Simulation summary

According to r²SCAN+rVV10, LiAlP<sub>2</sub>S<sub>6</sub> (space group #15) has a gap slope with pressure of -37.2 meV/GPa, a calculated gap slope with log volume of 0.78 eV, a calculated least direct gap slope with log volume of 0.93 eV and a hydrostatic bulk modulus of 21.0 GPa. According to r²SCAN+U, Sr<sub>2</sub>NiTeO<sub>6</sub> (space group #14) has an electrons per atom (filled shells, O 2p) of 5.2 and a band centre from the valence band top (filled shells, O 2p) of -2.10 eV. According to r²SCAN, Sc<sub>9</sub>In<sub>3</sub>O<sub>2</sub> (space group #164) has a bulk modulus of 88 GPa. At the r²SCAN level, americium disulfide (space group #14) shows a states at the Fermi level of 0.89 per eV per atom. According to r²SCAN+rVV10, Cs<sub>3</sub>Eu<sub>2</sub>I<sub>2</sub>Br<sub>5</sub> (space group #139) has a volume of 43.5 Å³ per atom. At the r²SCAN level, PtAuGa<sub>2</sub> (space group #12) shows a mean Bader basin volume (Pt) of 21.5 Å³, a mean Bader basin volume (Au) of 22.6 Å³ and a mean Bader basin volume (Ga) of 13.7 Å³. According to r²SCAN, Tl<sub>3</sub>Sr<sub>2</sub>PaO<sub>6</sub> (space group #12) has an electron density of states mass of 0.98 m_e, an effective density of conduction states at 300 K of 2.4e+19 per cm³, a distance to the next conduction band of 0.89 eV, a hole mass of 1.2 m_e, a hole density of states mass of 2.9 m_e and an effective density of valence states at 300 K of 1.3e+20 per cm³. At the r²SCAN+U level, Tl<sub>2</sub>NiCo<sub>3</sub>F<sub>12</sub> (space group #12) shows an energy above hull of 55 meV/atom, a density of 5.33 g/cm³ and a formation energy with spin-orbit coupling of -2.165 eV/atom.